Crystal & Space group & System & Theory & Remark & Result \\
\hline
La$_6$CN$_2$ & P$\bar{1}$ & (100)-oriented surface, 10.7 Å film & DFT (PBEsol) & - & electronic density of states near the Fermi level (within about 0.2 eV) 0.979 states/eV per atom \\
HfTaAu & P4/nmm & - & DFT (r2SCAN) & - & electronic density of states near the Fermi level (within about 0.2 eV) 0.747 states/eV per atom \\
Ti2Ir & I4/mmm & (100) surface, 7.6 Å film & mBEEF & - & electronic density of states near the Fermi level (within about 0.2 eV) 0.952 states/eV per atom \\
WRhPt & Imm2 & (100)-oriented surface, 5.5 Å film & DFT (PBEsol) & - & electronic density of states near the Fermi level (within about 0.2 eV) 0.859 states/eV per atom \\
TiAgIn & - & (11-20) film, about 9 Å thick, with Mg for the outermost Ag & HSE12s & - & electronic density of states near the Fermi level (within about 0.2 eV) 0.252 states/eV per atom; spin polarisation of the electronic states near the Fermi level -29.33 %; max. atomic spin moment m$_s$ 1.574 Bohr magnetons \\
TaAu & P4/mmm & - & r2SCAN+D3(BJ) & - & electronic density of states near the Fermi level (within about 0.2 eV) 0.602 states/eV per atom; average v$_F$ 6.789 10⁵ m/s \\
VPt$_4$ & I4/m & (101)-oriented surface, 9.8 Å film & DFT (r2SCAN) & - & electronic density of states near the Fermi level (within about 0.2 eV) 1.026 states/eV per atom \\
TiMoN & I41md & (110) surface, 4.4 Å film & DFT (r2SCAN) & - & electronic density of states near the Fermi level (within about 0.2 eV) 0.887 states/eV per atom \\
KRuO$_3$ & R$\bar{3}$m & (10$\bar{1}$1)-oriented surface, 17.9 Å film & mBEEF & - & electronic density of states near the Fermi level (within about 0.2 eV) 0.443 states/eV per atom \\
AlNbCN & P3m1 & - & hybrid DFT (HSE06) & - & electronic density of states near the Fermi level (within about 0.2 eV) 0.496 states/eV per atom; average v$_F$ 2.541 10⁵ m/s \\
Ba$_2$YS$_3$ & - & (010) surface slab, about 13 Å thick (on the ordered crystal's own axes), with O for the outermost S & DFT (r2SCAN) & - & electronic density of states near the Fermi level (within about 0.2 eV) 0.535 states/eV per atom \\
RhZn$_2$Al$_6$ & P$\bar{6}$2m & (10$\bar{1}$0)-oriented surface, 6.1 Å film & DFT (PBEsol) & - & electronic density of states near the Fermi level (within about 0.2 eV) 0.502 states/eV per atom \\
Hf2Ta3 & C2/m & (001) surface, 14.5 Å film & OFR2 & - & electronic density of states near the Fermi level (within about 0.2 eV) 1.204 states/eV per atom \\
Ti4Mo & P21/m & (100) surface, 8.9 Å film & HISS & - & electronic density of states near the Fermi level (within about 0.2 eV) 0.733 states/eV per atom \\
ZrCr6Ge6 & P6/mmm & (10-11) surface, 11.5 Å film & DFT (r2SCAN) & - & electronic density of states near the Fermi level (within about 0.2 eV) 0.739 states/eV per atom \\
HfNi$_7$As$_2$ & I4/mmm & (100)-oriented surface, 3.7 Å film & r2SCAN+SOC & - & electronic density of states near the Fermi level (within about 0.2 eV) 0.399 states/eV per atom \\
V$_4$MoMn$_5$ & P4/mmm & (101)-oriented surface, 11.2 Å film & hybrid DFT (HSE06) & - & electronic density of states near the Fermi level (within about 0.2 eV) 0.328 states/eV per atom \\
Pt$_7$Sn$_3$ & C2/m & (100)-oriented surface, 22.8 Å film & HISS & - & electronic density of states near the Fermi level (within about 0.2 eV) 0.208 states/eV per atom \\
NbGeTe$_4$ & Cmc2$_1$ & 2D slab, 1 layer & DFT (r2SCAN) & - & electronic density of states near the Fermi level (within about 0.2 eV) 0.430 states/eV per atom \\
Hf$_2$CSe & P6$_3$/mmc & (11$\bar{2}$0)-oriented surface, 8.5 Å film & r2SCAN+SOC & - & electronic density of states near the Fermi level (within about 0.2 eV) 0.517 states/eV per atom \\
Ca2Pd6Si & R-3m & - & DFT (r2SCAN) & - & electronic density of states near the Fermi level (within about 0.2 eV) 0.214 states/eV per atom \\
TiRh & - & (001) surface slab, about 8 Å thick, with Ni for the outermost Rh & DFT (LDA) & - & electronic density of states near the Fermi level (within about 0.2 eV) 1.025 states/eV per atom \\
La6Ag5Al & - & (010) film, about 8 Å thick ({110} on the underlying cubic axes), with Zn for the outermost Ag & HSE12s & doubtful & electronic density of states near the Fermi level (within about 0.2 eV) 0.811 states/eV per atom \\
titanium monoselenide & P$\bar{6}$m2 & - & hybrid DFT (HSE06) & - & electronic density of states near the Fermi level (within about 0.2 eV) 0.124 states/eV per atom \\
PtAg$_5$ & - & (10$\bar{1}$0) surface slab, about 13 Å thick ({11-20} on the underlying hexagonal axes), with Cu for the outermost Ag & DFT (PBEsol) & - & electronic density of states near the Fermi level (within about 0.2 eV) 0.320 states/eV per atom \\
Ag$_2$V$_3$S$_6$Se & P$\bar{6}$2m & (10$\bar{1}$0)-oriented surface, 9.4 Å film & DFT (PBEsol) & - & electronic density of states near the Fermi level (within about 0.2 eV) 0.389 states/eV per atom; spin polarisation of the electronic states near the Fermi level 41.57 %; max. atomic spin moment m$_s$ 0.557 Bohr magnetons \\
SrPd2Ge2 & I4/mmm & (100) surface, 6.6 Å film & r2SCAN+rVV10 & - & electronic density of states near the Fermi level (within about 0.2 eV) 0.502 states/eV per atom \\
Hf$_6$Zr$_2$N & Fm$\bar{3}$m & (111)-oriented surface, 20.6 Å film & r2SCAN+SOC & - & electronic density of states near the Fermi level (within about 0.2 eV) 1.121 states/eV per atom \\
ZrRh$_5$Al$_4$ & - & (101) surface slab, about 9 Å thick (on the ordered crystal's own axes), with In for the outermost Al & DFT (r2SCAN) & - & electronic density of states near the Fermi level (within about 0.2 eV) 0.450 states/eV per atom \\
Ba$_2$AuSi & R3m & (11$\bar{2}$0)-oriented surface, 8.9 Å film & hybrid DFT (HSE06) & - & electronic density of states near the Fermi level (within about 0.2 eV) 0.470 states/eV per atom \\
VCr$_2$Mn$_3$ & P4/mmm & - & TM & - & electronic density of states near the Fermi level (within about 0.2 eV) 1.297 states/eV per atom \\
Sc4HfRu & P4/mmm & (110) surface, 9.0 Å film & MS-B86bl & - & electronic density of states near the Fermi level (within about 0.2 eV) 1.185 states/eV per atom \\